Calculated properties

| Crystal | Symmetry | System | Theory | Result |
|---|---|---|---|---|
| monoclinic K2CaPbO4 | P2/c | - | r2SCAN+rVV10 | net magnetic moment μ 0.00 μB/atom |
| YPt5 | P6/mmm | (21-30) surface | r2SCAN meta-GGA | E_vac − E_F 4.40 eV |
| C54 TiGe2 (100) surface | Fddd | - | r2SCAN meta-GGA | specific surface energy 1.31 J/m2 |
| rhombohedral Li8As2Se (10-11) surface | R-3m | - | r2SCAN+rVV10 | specific surface energy 0.53 J/m2 |